Calculated properties

We ran DFT-PBEsol on Cu4TiS4 in I-42m, tetragonal (-4.5% biaxial (001) strain at constant perpendicular cell length) and found that its elastic strain energy is 51.08 meV per atom and its average in-plane stress (tensile positive) is -11.80 GPa.

When a sheet of WTe2 (-1% biaxial strain in its plane) is calculated with Stillinger-Weber (force field), the lowest optical-branch frequency at the BZ center (negative for an imaginary mode) is 111.2 cm⁻¹.

We ran DFT-PBE on CaCuHfO4 in I4mm, tetragonal (remark: doubtful) and found that its near-Fermi-level density of states (DOS, window half-width ≈ 0.2 eV) is 0.095 states/eV per atom.

We ran DFT-PBEsol on HfTi3O8 in C222, orthorhombic (-1% biaxial strain parallel to (001)) (remark: doubtful) and found that its hole eff. mass (directional harmonic avg.) is 2.357 m_e.